Simulation summary

formula; symmetry; case; theory; remark; result
Nb₄N₃; I4/mmm; bound Cl–vacancy pair, with the vacancy on the N site,, most stable N vacancy site, Cl with 6 Nb and 8 N neighbors; r2SCAN; "not checked against measurements; includes the vacancy's move to another kind of site"; "interstitial Cl–vacancy binding energy without zero-point correction (positive = attractive) 0.83 eV; E_bind(Cl_i–vacancy) incl. ZPE (attraction positive) 0.83 eV"
vanadium(III) nitride (VN); P-6m2; bound Cl–vacancy pair, with the vacancy on the V site,, chlorine with 6 N and 3 V in its coordination shell; PBEsol on rescaled r²SCAN geometries; "not checked against measurements; the lowest interstitial has a host atom off its site, which may take a high barrier to reach; in the undisturbed crystal it would dissolve less, bind to vacancies much more strongly and perhaps move faster; the small cell strains the interstitial, raising its energy"; "interstitial Cl–vacancy binding energy without zero-point correction (positive = attractive) 4.02 eV; vacancy trap binding energy for the chlorine interstitial (attraction positive, r2SCAN ZPVE included) 4.06 eV"